crystal	space group	functional	formation energy [eV per atom]
CuPdV2	P4/mmm	MS1	-0.1